DFT (PBEsol) run on C40 niobium disilicide (P6222), (0001) surface plane, film 10.9 angstroms in thickness finished: surface energy σ = 2.5 J m⁻²